Calculated properties

HSE06 hybrid DFT predicts that the (110) Pt₂Ni₅Ga₂ surface (C2/m) (d_slab = 10.1 Å) (remark: doubtful: it includes the strain energy of another functional's geometry) has a surface energy γ of 2.1 J/m^2. r2SCAN meta-GGA predicts that the point defect As_Se in Cd₈SeTe₇ (P3m1) (1 out of 4) has a cell length a of 4.590 Å, a unit-cell parameter c of 30.17 Å, a ⟨d⟩ from the doped site to its 4 NNs of 2.620 Å and a change in average atomic volume of -0.134 %. HSE06 hybrid DFT predicts that RuNi₈ (I4/mmm) has a calculated E_g of 0.0 eV. DFT-LDA predicts that Ti substituting for Te (site 5 of 5) in In7Te10 (R32) (1 in 20) has a calculated width of the largest electronic gap close to E_F of 0.286 eV and a calculated occupied-unoccupied gap of 0.286 eV. rev-vdW-DF2 gives LaIrGe₂Si (I4mm) a DOS near E_F (about ±0.4 eV) of 0.313 states/eV per atom. r2SCAN meta-GGA predicts that the (010) Y₂IrNi surface (Amm2) (d_slab = 11.6 Å) has a ⟨d_NN⟩ of 2.650 Å, a geometric slab thickness excluding atomic radii of 9.738 Å and a minimum distance between any two atoms of 2.395 Å. r2SCAN+rVV10 predicts that the (110) surface of YMn4Si2 (Cmmm) (14.7 Å film) has a DOS near E_F (about ±0.2 eV) of 0.771 states/eV per atom. WC gives the (101) BaCaPb surface (P4/nmm) (d_slab = 8.9 Å) a CBM depth below vacuum of 3.5 eV.